DFT results

Crystal  Space group  Case  Functional  Remark  Result
quartz (silica)  P3<sub>2</sub>21  Se substituting for O, μ<sub>tot</sub>(q = -1) = 1 μB, μ<sub>tot</sub>(q = -2) = 0 μB, q = -2 in a metastable atomic configuration  HISS  one charge is never the lowest (negative U); it has rearranged away from the named sites; one vibration describes it poorly; such values missed their lab check  mean number of phonons emitted (Huang–Rhys factor) on relaxing in charge state -1 from the charge -2 geometry 140; accepting-mode phonon energy ħΩ for charge state -1, along the -1/-2 configuration coordinate 21 meV; mean number of phonons emitted (Huang–Rhys factor) on relaxing in charge state -2 from the charge -1 geometry 75; accepting-mode phonon energy ħΩ for charge state -2, along the -1/-2 configuration coordinate 22 meV; emission FWHM at 0 K for hole capture in charge state -2 0.51 eV
baddeleyite-type hafnium oxide  -  Hg substituting for Hf, total magnetic moment 0 μB for q = 0 and 1 μB for q = -1  HSE  a lower electronic state was found; one vibration describes it poorly; such values missed their lab check  mean number of phonons emitted (Huang–Rhys factor) on relaxing in charge state 0 from the charge -1 geometry 19; accepting-mode phonon energy ħΩ for charge state 0, along the 0/-1 configuration coordinate 74 meV; mean number of phonons emitted (Huang–Rhys factor) on relaxing in charge state -1 from the charge 0 geometry 130; accepting-mode phonon energy ħΩ for charge state -1, along the 0/-1 configuration coordinate 31 meV